Computed values

r2SCAN+rVV10 predicts that a shorted capacitor of polar (Pca21) Hf0.5Zr0.5O2 (001) on Ti-ended TiN(111) and under Nb-ended NbN(111) (8 cation planes thick, ordered alloy, rock-salt TiN and rock-salt NbN strained to fit the film, abrupt single-domain model, polarization counted from cubic fluorite, polarized toward the top interface, at the interface that the polarization points toward) (remark: not checked against measurements; an electrode reconstructed; the film reconstructed here) has an areal density of contacts from the film's Zr to the electrode's Nb of 12.6 per nm², a shortest length of contacts from the film's Zr to the electrode's Nb of 2.96 Å and a mean length of contacts from the film's Zr to the electrode's Nb of 3.22 Å.